surface step BHOC(CH3)(CHC(CH3)(O))* → BOC(CH3)(CHC(CH3)(O))* + H* on the Co(0001) surface by rev-vdW-DF2 => B-H distance in the transition state (breaking bond) 1.92 Å, magnitude of the transition state's imaginary frequency (rigid slab) 604 cm-1, net Bader charge on the adsorbate in the transition state -0.80 e, zero-point correction to the forward barrier -0.10 eV
surface step BH2OC(CH3)(CHC(CH3)(O))* → BHOC(CH3)(CHC(CH3)(O))* + H* on the Ru(10-11) surface by rev-vdW-DF2 (remark: further bonds break past the saddle) => B-H distance in the transition state (breaking bond) 1.70 Å, magnitude of the transition state's imaginary frequency (rigid slab) 248 cm-1, net Bader charge on the adsorbate in the transition state -0.83 e, zero-point correction to the forward barrier -0.06 eV
H-transfer step from adsorbed BH2F to the Rh(211) surface, BH2F* → BHF* + H* by rev-vdW-DF2 (remark: further bonds break past the saddle) => B-H distance in the transition state (breaking bond) 1.79 Å, magnitude of the transition state's imaginary frequency (rigid slab) 311 cm-1, net Bader charge on the adsorbate in the transition state 0.07 e, zero-point correction to the forward barrier -0.06 eV
H-transfer step from adsorbed BHF to the Mo(110) surface, BHF* → BF* + H* by rev-vdW-DF2 => B-H distance in the transition state (breaking bond) 1.61 Å, magnitude of the transition state's imaginary frequency (rigid slab) 241 cm-1, net Bader charge on the adsorbate in the transition state -0.71 e, zero-point correction to the forward barrier -0.07 eV
the reaction BHF* → BF* + H* on Ir(211) by rev-vdW-DF2 (remark: the saddle is mainly another motion than the bond's breaking) => B-H distance in the transition state (breaking bond) 1.23 Å, magnitude of the transition state's imaginary frequency (rigid slab) 216 cm-1, net Bader charge on the adsorbate in the transition state 0.08 e, zero-point correction to the forward barrier -0.02 eV
H-transfer step from adsorbed BHCl2 to the Ni(111) surface, BHCl2* → BCl2* + H* by rev-vdW-DF2 => B-H distance in the transition state (breaking bond) 1.75 Å, magnitude of the transition state's imaginary frequency (rigid slab) 633 cm-1, net Bader charge on the adsorbate in the transition state -0.30 e, zero-point correction to the forward barrier -0.10 eV
the reaction BH2Cl* → BHCl* + H* on Cu(111) by rev-vdW-DF2 => B-H distance in the transition state (breaking bond) 1.89 Å, magnitude of the transition state's imaginary frequency (rigid slab) 629 cm-1, net Bader charge on the adsorbate in the transition state -0.39 e, zero-point correction to the forward barrier -0.11 eV